Relaxed structures from a DFT study of Ru substituting for Si at the (101) twin boundary in MnP-type NiSi

They can include metastable forms and reference structures, such as a clean host or a free molecule. Learned potentials proposed many of the starting structures, and made any amorphous part.

A bicrystal and its third vector (Ni112RuSi111), relaxed in r2SCAN:
224
Lattice="6.6893 7.5588 -0.0057 -6.6893 7.5588 -0.0057 0 -0.02 26.6639" pbc="T T T"
Si -4.182 5.133 0.219
Si 2.508 5.149 0.21
Si -0.834 4.465 0.309
Ni -2.244 6.386 0.349
Ni 0.569 6.389 0.342
Ni 4.451 6.388 0.345
Si -0.839 12.023 0.295
Ni 0.569 13.942 0.35
Ni -2.632 4.141 1.702
Ni 0.968 4.138 1.697
Ni -2.644 11.7 1.69
Ni 0.958 11.705 1.702
Si 0.844 1.822 1.832
Ni -4.182 7.775 1.774
Ni 2.505 7.776 1.766
Si -2.517 9.38 1.815
Si 0.839 9.384 1.812
Si 4.177 9.379 1.82
Ni -0.836 7.819 1.897
Ni 5.855 7.818 1.912
Si -2.501 6.306 2.589
Si 0.833 6.304 2.581
Si 4.178 6.309 2.583
Si 0.832 13.869 2.596
Si -0.831 4.369 3.199
Si -0.846 11.938 3.19
Si 2.505 4.404 3.317
Si 2.513 11.97 3.313
Si -4.18 8.859 3.831
Si 2.504 8.865 3.816
Si -0.837 1.301 3.898
Si -0.833 8.866 3.87
Ni -2.505 2.871 4.014
Ni 0.832 2.863 4.034
Ni -2.502 10.43 4.005
Ni 0.829 10.438 4.011
Ni -4.171 6.608 4.146
Ni -0.833 6.575 4.141
Ni 2.504 6.611 4.129
Ni -0.849 14.132 4.141
Ni -2.499 8.21 5.436
Ni 0.842 8.216 5.437
Ni 4.159 8.209 5.44
Ni -0.835 4.362 5.503
Ni 2.507 4.361 5.542
Ni -5.849 8.208 5.462
Ni -0.851 11.943 5.5
Ni 2.521 11.945 5.543
Si 0.835 5.947 5.679
Si -2.488 5.96 5.716
Si 4.162 5.96 5.713
Si 0.834 13.503 5.682
Si -2.507 2.851 6.275
Si 0.832 2.852 6.304
Si -2.506 10.41 6.268
Si 0.835 10.433 6.274
Si -4.149 8.476 7.021
Si -0.825 8.504 7.002
Si 2.497 8.51 7.012
Si 5.819 8.468 7.022
Si -4.124 5.425 7.689
Si -0.813 5.367 7.659
Si 2.48 5.37 7.675
Si -0.891 12.98 7.667
Ni -5.852 6.993 7.771
Ni -2.445 6.983 7.85
Ni 0.836 6.979 7.78
Ni 4.115 6.982 7.846
Ni -0.844 10.717 7.826
Ni 2.52 10.719 7.836
Ni -0.861 3.114 7.854
Ni 2.528 3.118 7.855
Ni 0.835 12.387 9.134
Ni 0.821 4.747 9.172
Ni -2.423 4.816 9.262
Ni 4.106 4.815 9.254
Ni -4.103 8.51 9.276
Ni -0.8 8.502 9.262
Ni 2.474 8.503 9.27
Ni 5.774 8.509 9.282
Si 0.834 2.458 9.394
Si 0.836 10.102 9.38
Si -2.464 10.093 9.46
Si 4.138 10.092 9.467
Si 0.836 6.846 10.01
Si -5.854 7.046 10.007
Si -2.353 6.98 10.178
Si 4.025 6.976 10.174
Si -4.177 5.153 10.721
Si -0.839 12.715 10.711
Ni 0.839 3.531 11.338
Si -0.806 5.06 11.34
Ni 0.835 11.185 11.341
Si 2.492 5.059 11.385
Si -0.876 2.043 11.464
Ni -2.603 3.609 11.467
Ni -4.194 7.317 11.53
Ni 5.867 7.317 11.526
Si -4.138 9.601 11.452
Si -0.737 9.566 11.465
Si 2.411 9.571 11.471
Ni -2.408 11.166 11.456
Ni 2.238 7.308 11.649
Ni -0.567 7.304 11.658
Si -2.438 7.2 12.903
Si 4.109 7.199 12.897
Si -5.852 6.898 13.026
Ni -0.484 12.537 12.962
Ni 2.158 12.536 12.966
Si 0.837 2.808 13.445
Ru 0.837 5.213 13.398
Si -2.525 10.271 13.489
Si 4.196 10.276 13.495
Si 0.836 10.575 13.534
Ni -2.186 5.038 13.647
Ni 3.857 5.035 13.641
Ni -4.215 8.689 13.646
Ni -0.802 1.131 13.657
Ni -0.769 8.792 13.654
Ni 2.443 8.793 13.659
Ni -0.808 3.381 15.049
Ni 2.481 3.379 15.045
Ni -0.931 11.002 15.022
Ni 2.601 11.001 15.028
Ni -2.4 7.25 15.149
Ni 4.074 7.25 15.143
Si -0.911 13.283 15.143
Si -4.107 5.724 15.153
Si -0.707 5.666 15.241
Si 2.377 5.666 15.235
Ni -5.855 7.277 15.205
Ni 0.835 7.31 15.184
Si -0.847 1.185 15.906
Si -4.171 8.741 15.895
Si -0.827 8.825 15.893
Si 2.498 8.823 15.899
Si 0.834 10.765 16.54
Si -2.466 3.14 16.619
Si 0.835 3.095 16.612
Si -2.551 10.698 16.608
Si -2.484 6.219 17.218
Si 4.155 6.22 17.212
Si 0.835 13.762 17.184
Si 0.836 6.273 17.256
Ni -0.802 4.653 17.406
Ni 2.474 4.654 17.401
Ni -2.5 8.483 17.448
Ni 0.835 8.543 17.449
Ni -0.853 12.219 17.354
Ni 2.524 12.219 17.359
Ni -5.855 8.471 17.474
Ni 4.174 8.484 17.454
Ni -4.179 6.871 18.799
Ni -0.84 6.892 18.829
Ni 2.511 6.895 18.819
Ni 5.849 6.868 18.798
Ni 0.834 10.739 18.838
Ni 0.835 3.148 18.874
Ni -2.492 3.17 18.876
Ni -2.526 10.729 18.865
Si -0.838 1.564 19.031
Si -4.18 9.129 19.006
Si -0.84 9.153 19.014
Si 2.511 9.16 19.008
Si -0.841 12.226 19.627
Si 2.511 12.231 19.628
Si -0.826 4.675 19.666
Si 2.498 4.682 19.657
Si -5.856 6.601 20.371
Si -2.51 6.598 20.38
Si 0.833 6.602 20.382
Si 4.185 6.6 20.376
Si 0.835 2.126 20.987
Si -2.511 9.692 20.971
Si 0.833 9.701 20.965
Si 4.185 9.691 20.977
Ni -4.178 8.101 21.117
Ni 2.505 8.116 21.12
Ni -2.515 4.396 21.216
Ni 0.84 4.391 21.222
Ni -0.835 8.115 21.154
Ni 5.85 8.102 21.165
Ni -2.514 11.955 21.205
Ni 0.841 11.959 21.201
Ni -0.835 2.756 22.534
Ni -0.838 10.317 22.514
Ni -4.182 10.351 22.528
Ni 2.508 10.351 22.526
Ni -5.857 6.606 22.641
Ni -2.503 6.605 22.646
Ni 0.829 6.609 22.648
Ni 4.183 6.605 22.642
Si -4.182 5.042 22.841
Si -0.837 5.043 22.792
Si 2.507 5.043 22.843
Si -0.836 12.604 22.773
Si -4.182 8.143 23.343
Si 2.508 8.146 23.349
Si -0.838 8.112 23.463
Si 5.853 8.107 23.471
Si 0.833 2.485 24.084
Si -2.506 10.045 24.074
Si 0.831 10.045 24.075
Si 4.184 10.045 24.08
Ni -0.836 11.559 24.748
Ni -0.836 3.998 24.767
Si -2.517 5.561 24.848
Si 0.841 5.563 24.843
Si 4.176 5.562 24.843
Si 0.841 13.121 24.843
Ni 2.509 3.956 24.896
Ni 2.506 11.515 24.889
Ni -5.723 7.877 24.961
Ni -2.639 7.88 24.96
Ni 0.962 7.883 24.964
Ni 4.053 7.88 24.965
Ni -2.24 2.567 26.326
Ni 0.566 2.561 26.325
Ni -2.242 10.127 26.313
Ni 0.568 10.132 26.315
Si -0.837 8.206 26.355
Si 5.853 8.201 26.364
Si -4.181 8.877 26.452
Si 2.508 8.884 26.451
